| crystal | space group | functional | remark | enthalpy of formation [eV atom⁻¹] |
|---|---|---|---|---|
| GaIn4NSb4 | Cm, #8 | rSCAN | doubtful: it includes the strain energy of another functional's geometry | -0.09 |